crystal; symmetry; method; remark; direct absorption edge (α = 1 μm⁻¹) [eV]; computed energy difference ΔE (absorption onset minus band gap) [eV]; direct absorption edge (α = 10 μm⁻¹) [eV]; α_dir(589 nm) [per μm]; maximum theoretical PV efficiency for a 0.5-micrometer-thick absorber (direct absorption only) [%]
SrCaFe(PO4)2; P-1; r2SCAN+U shifted to the HSE06 gap; -; 4.45; 0.41; 6.72; 0.00; 0.0
Na4WO2N2; P-1, #2; r2SCAN shifted to the HSE06 gap; -; 3.59; 0.32; 4.50; 0.00; 1.0
C6H24Ba2N2NiO24; P-1, #2; r2SCAN+U+rVV10 shifted to the HSE06 gap; -; 5.57; 0.66; 6.62; 0.00; 0.0
Cd5V3O(PO4)6; C2/c, #15; r2SCAN+U shifted to the HSE06 gap; -; 3.26; 0.01; 5.16; 0.00; 0.7
LiAgAl2Se4; I-4, #82; r2SCAN shifted to the HSE06 gap; -; 3.29; 0.15; 4.14; 0.00; 2.3
C7H8O3S; P212121; r2SCAN+rVV10 shifted to the HSE06 gap; -; 4.52; 0.00; 4.55; 0.00; 0.0
CdMn3Cl8; R-3m; r2SCAN+U+rVV10 shifted to the HSE06 gap; -; 5.56; 1.01; 6.35; 0.00; 0.0
C12H18O5; Pc, #7; r2SCAN+rVV10 shifted to the HSE06 gap; -; 4.85; 0.15; 4.98; 0.00; 0.0
Sr2CaV2O8; R-3m, #166; r2SCAN shifted to the HSE06 gap; -; 5.46; 0.22; 5.57; 0.00; 0.0
LiAlBr4; I-4; r2SCAN+rVV10 shifted to the HSE06 gap; -; 5.89; 0.17; 6.46; 0.00; 0.0
NiAl2O4; Cm, #8; r2SCAN+U shifted to the HSE06 gap; -; 4.24; 0.01; 5.92; 0.00; 0.0
PdAs2F8; C2/m; r2SCAN+rVV10 shifted to the HSE06 gap; -; 3.53; 0.75; 4.72; 0.00; 1.7
Nd4Si3S12; R3c, #161; r2SCAN shifted to the HSE06 gap; 4f levels left out; 3.36; 0.35; 3.92; 0.00; 2.1
K3DySi2O7; P63/mcm, #193; r2SCAN shifted to the HSE06 gap; 4f levels left out; 6.35; 1.03; 7.22; 0.00; 0.0